First-principles data

crystal & system & theory & remark & initial-state ΔBE(In 1s) vs. the In mean in the defect-free film [eV] & initial-state In 1s core-level shift (CLS) from the same atom's binding energy in the pristine structure [eV] \\
\hline
amorphous InGaZnO4 (cooled at 3 K/ps) & In atom (bonded to 6 O and 1 H; to 7 O without the defect; 2.02 Å from the defect) at an O vacancy holding one H (charge +1; as H on metal; the missing O was bonded to 3 In and 1 Zn; nearest metals In at 2.1 Å, In at 2.1 Å, In at 2.5 Å, Zn at 2.7 Å and Ga at 3.1 Å) & r²SCAN & not checked against measurements; a learned potential made the glass; without the cell's charged background, about 0.2 eV higher per unit of positive charge; with the core hole its sign may differ & 0.12 & 0.39 \\